When NbW2Mo2C5 in P3m1 is calculated with DFT-PBEsol, the B0 is 365 GPa.
We ran optPBE-vdW on MgZn5S4Se2 in P3m1 and found that its elastic stiffness coefficient c13 is 35.39 GPa, its elastic stiffness coefficient c33 is 119.3 GPa, its elastic stiffness coefficient c44 is 22.11 GPa, its ν_VRH is 0.308, its longitudinal sound velocity vl (polycrystalline) is 4.926 km s⁻¹ and its aggregate shear-wave velocity VS is 2.595 km s⁻¹.
We ran SCAN on PbSiGe4 in Cc (remark: doubtful: it includes the strain energy of another functional's geometry) and found that its mixing enthalpy with respect to Imm2 PbGe2 and Imm2 SiGe2 is 20.45 meV per atom.
We ran PET-OMat-S (machine-learned potential) on InBiSnS (indium bismuth tin sulfide) in R3m and found that its elastic stiffness coefficient c44 is 11.89 GPa, its ν_VRH is 0.344, its longitudinal sound velocity vl (polycrystalline) is 2.460 km s⁻¹, its aggregate shear-wave velocity VS is 1.201 km s⁻¹ and its elastic Debye temperature θD is 124.5 K.
We ran DFT-HSE06 on Na2AgAsSe4 in I-4 (with the lattice vectors of Na2AgAsS4) and found that its computed band gap Eg is 1.20 eV.
We ran vdW-DF3-opt2 on the Sc-Y-In-Ga compound ScYInGa in P4mm and found that its heat of formation is -0.55 eV per atom.
When Ga3P2As in Pmm2 is calculated with DFT-PBEsol (remark: without LO-TO splitting), the highest phonon wavenumber at q = 0 (without LO–TO splitting) is 374 cm⁻¹.
In experiments on SrTa2O6 (phase not stated), the band gap is 4.4 eV (powder). When SrTa2O6 in P-31m is calculated with DFT-HSE06, the computed band gap Eg is 6.04 eV.
When Ta2WMoN4 (tantalum tungsten molybdenum nitride) in Pmm2 is calculated with MACE-MPA-0 (machine-learned potential), the V/N is 10.4 A^3/atom.
We ran DFT-HSE06 on Cs3TaSeTe3 in R3m and found that its computed band gap Eg is 2.39 eV.
When In3AlP2Sb2 in Pmm2 is calculated with r2SCAN+SOC, the V/N is 28.7 A^3/atom.
When alpha-tin monosulfide in Pnma (+3% (001) biaxial strain) is calculated with DFT-r2SCAN, the softest optical mode frequency at q = 0 (negative if unstable) is 33.18 cm⁻¹.
We ran DFT-r2SCAN on the Mg-Sc-Cu compound MgScCu2 in P6_3/mmc and found that its heat of formation is -0.19 eV per atom.
When CsRb3Tl2Ag2Te4 in Pm is calculated with DFT-PBEsol (remark: without LO-TO splitting), the highest phonon wavenumber at q = 0 (without LO–TO splitting) is 147 cm⁻¹.
We ran DFT-PBEsol on MgSc2GeO6 in P-3m1 (-1.6% (0001) biaxial strain) and found that its V/N is 11.8 A^3/atom.
We ran DFT-HSE06 on MgHfN2 (magnesium hafnium nitride) in I-42d and found that its computed band gap Eg is 3.59 eV.
We ran rev-vdW-DF2 on Sn3Pb6Si in R3m and found that its heat of formation is 0.26 eV per atom.
When CoAl5 in I4/mcm is calculated with DFT-HSE06, the computed band gap Eg is 0.00 eV.
We ran rVV10 on SrHgO2 (strontium mercury oxide) in P6_3/mmc and found that its computed minimum vertical band gap is 1.993 eV.
We ran MACE-MPA-0 (machine-learned potential) on GeSi3 in I-42d (under uniaxial strain of +1.5% in the [100] direction) and found that its softest optical mode frequency at q = 0 (negative if unstable) is 123.9 cm⁻¹.
When B5P2AsBi2 in C2 (at 5 GPa) is calculated with DFT-PBEsol, the static dielectric constant ε0 is 13.2.
We ran DFT-PBEsol on the Cr-Rh compound CrRh in Pmma and found that its V/N is 12.4 A^3/atom.
We ran DFT-PBEsol on the Ni-Sn compound Ni5Sn in R32 and found that its electronic DOS in a window of about ±0.2 eV centered on the Fermi energy is 1.327 states/eV per atom, its G_Hill is 70.72 GPa, its isotropic Young's modulus in the Voigt–Reuss–Hill (VRH) scheme is 190.0 GPa, its elastic stiffness coefficient c11 is 309.9 GPa, its elastic stiffness coefficient c12 is 169.2 GPa and its elastic stiffness coefficient c13 is 130.1 GPa.
We ran DFT-PBEsol on Ca3Ga2P4 (calcium gallium phosphide) in C2/c and found that its computed band gap Eg is 0.85 eV.
We ran DFT-r2SCAN on the Sr-Zn-Al compound SrZn2Al2 in P4/mmm and found that its ρλ along the c-axis is 18.96 10⁻¹⁶ Ω m².
When MoPt4 in I4/m is calculated with SCAN, the electronic DOS in a window of about ±0.2 eV centered on the Fermi energy is 0.929 states/eV per atom.
We ran DFT-r2SCAN on RbKAgNbO4 in I-4 and found that its max. Γ phonon freq. (computed cell) is 812.9 cm⁻¹.
We ran PET-OMat-S+D3(BJ) (machine-learned potential) on BiPTe2I2 in Pm and found that its heat of formation is -0.28 eV per atom.
We ran DFT (LDA) on Tl2H2I3Br in Fmm2 (-1% biaxial strain in the (001) plane) and found that its computed minimum vertical band gap is 1.139 eV.
When YHfAl in P4/nmm is calculated with DFT-PBEsol, the B0 is 73 GPa.
We ran DFT-HSE06 on ScAuO2 in R-3m and found that its heat of formation is -2.36 eV per atom.
We ran PET-OMat-S (machine-learned potential) on TaMoVCrC2 in P4mm (under uniaxial strain of +1% in the [110] direction) and found that its softest optical mode frequency at q = 0 (negative if unstable) is 136.4 cm⁻¹.